First-principles data

Within r2SCAN, monoclinic Pb4TiO6 [Cc] is found to have an E_form of -1.74 eV per atom.
orthorhombic SmCrS3 [Pnma] was studied in r2SCAN+rVV10, where its E_form equals -1.77 eV per atom.
monoclinic Cu2SnSe2S [Cc] was studied in r2SCAN, where its E_form equals -0.37 eV per atom.
CuAu-ordered In0.5Ga0.5Sb was studied in HSEsol, where its E_form equals -0.20 eV per atom.
stannite Cu2ZnGeS4 [I-42m] was studied in r2SCANh, where its E_form equals -0.60 eV per atom.
Within r2SCAN+rVV10, orthorhombic CdBeS2 [Pna2_1] is found to have an E_form of -0.99 eV per atom.
tetragonal Ca5Ag3 [I4/mcm] was studied in r2SCAN, where its E_form equals -0.26 eV per atom.
trigonal Ta2N [P-3m1] was studied in r2SCAN, where its E_form equals -0.91 eV per atom. Experimentally, Ta2N (phase not stated) has a formation enthalpy of -270.9 kJ/mol, or -0.9359 eV/atom (298 K).
Within r2SCAN+U, LaVO3 [Pnma] is found to have an E_form of -3.27 eV per atom.
monoclinic TlInS2 (no spin) was studied in r2SCAN+rVV10, where its E_form equals -0.68 eV per atom.
Li2ZnSiTe4 [I-42m] was studied in r2SCAN, where its E_form equals -0.61 eV per atom.
hexagonal Er2CTe [P6_3/mmc] was studied in r2SCAN+rVV10, where its E_form equals -1.15 eV per atom.
Within HSE06+D3, Cu2BeGeTe4 [I-4] is found to have an E_form of -0.21 eV per atom.
Within PBEsol, monoclinic InGaTe3 [Cc] is found to have an E_form of -0.27 eV per atom.
tetragonal Sr5Sn3 [I4/mcm] was studied in r2SCAN, where its E_form equals -0.76 eV per atom.
monoclinic Sc3NiSi3 [C2/m] was studied in r2SCAN, where its E_form equals -0.89 eV per atom.
Within r2SCAN, LiNbF6 [R-3] is found to have an E_form of -3.38 eV per atom.
Within r2SCAN, HoCoGe [Pnma] is found to have an E_form of -0.66 eV per atom.
tetragonal LaI2 [I4/mmm] was studied in vdW-DF3-opt2, where its E_form equals -1.47 eV per atom.
Within r2SCAN, chalcopyrite BeGeAs2 is found to have an E_form of -0.24 eV per atom.
Within r2SCAN+rVV10, BaY2O4 [Pnma] is found to have an E_form of -3.66 eV per atom.
Within r2SCAN, tetragonal Te5O4F22 [I4_1/a] is found to have an E_form of -1.97 eV per atom.
AgCd2AlS4 [I-42m] was studied in r2SCAN+rVV10, where its E_form equals -0.84 eV per atom.
Within HSE06+D3, Ag2CdSnSeS3 [Cm] is found to have an E_form of -0.41 eV per atom.
Within r2SCAN, monoclinic Ag2MnSiSe4 [Pc] is found to have an E_form of -0.50 eV per atom.
rhombohedral Zr3O [R-3c] was studied in PBEsol, where its E_form equals -1.48 eV per atom.
monoclinic K3BAs2 [C2/c] was studied in r2SCAN, where its E_form equals -0.51 eV per atom.
Within r2SCAN, monoclinic Sc5Sb4S [C2/m] is found to have an E_form of -1.28 eV per atom.
chalcopyrite ZnGeP2 [I-42d] was studied in HSEsol, where its E_form equals -0.27 eV per atom. As measured, it has a formation enthalpy of -96.7 kJ/mol.
monoclinic DyCl3 [C2/m] was studied in r2SCAN+rVV10, where its E_form equals -2.68 eV per atom. When DyCl3 (C2/m) is measured, the formation enthalpy is -989 kJ/mol (monoclinic AlCl3 type, 298 K, calorimetry).
Within r2SCAN, orthorhombic HfMoMn [Imma] is found to have an E_form of -0.14 eV per atom.
Within r2SCAN+rVV10, tetragonal AgGe4Te5 [I4/mmm] is found to have an E_form of -0.03 eV per atom.